CCSD(T)//ωB97X-D3(BJ) predicts that the gas-phase EI fragmentation C2F5CH2OH + e⁻ → [CF3CF2CH2O]⁺ (rearrangement ion) + H + 2e⁻ (parent molecule: 2,2,3,3,3-pentafluoro-1-propanol) has an E_th (thermochemical, 0 K) of 12.31 eV.
ωB97M-V//ωB97X-D3(BJ) gives neutral loss of NiPr2 on electron ionization of gaseous MoCl5(NiPr2) (products: MoCl5⁺ + NiPr2 + 2 e⁻) (remark: not checked against measurements; spin-contaminated) an E_th (thermochemical, 0 K) of 10.55 eV.
CCSD(T)//ωB97X-D3(BJ) predicts that the gas-phase dissociative electron attachment e⁻ + Ta(NEt)Br3 → Ta(NEt)Br2⁻ + Br (remark: not checked against measurements; a ground state's spin is unsure) has an E_th (thermochemical, 0 K) of 2.62 eV.
ωB97M-V//ωB97X-D3(BJ) gives the gas-phase ion-pair formation e⁻ + Hf(SiH3)(NMe2)3 → Hf(SiH3)(NMe2)2⁺ + NMe2⁻ + e⁻ (remark: not checked against measurements) an E_th (thermochemical, 0 K) of 9.66 eV.